Crystal  Symmetry  System  Method  Remark  Base-10 logarithm of the number of vacancies per host atom needed to bind half of the chlorine atoms at 100 °C  Base-10 logarithm of the number of vacancies per host atom needed to bind half of the chlorine atoms at 400 °C  Base-10 logarithm of the number of vacancies per host atom needed to bind half of the chlorine atoms at 800 °C
Ti5Si3  P63/mcm  chlorine trapped by the titanium vacancy, lowest in energy of the symmetry-distinct Ti sites  RPBE on rescaled r²SCAN geometries  not checked against measurements; includes the vacancy's move to another kind of site; a site further from the vacancy may bind it more  -2.5  -2.1  -1.9